Computed values

r²SCAN gives the (001) facet of yttrium antimonide Y2Sb (P4/nmm) (8.4 Å film) an electronic DOS in a window of about ±0.2 eV centered on the Fermi energy of 0.849 states/eV per atom.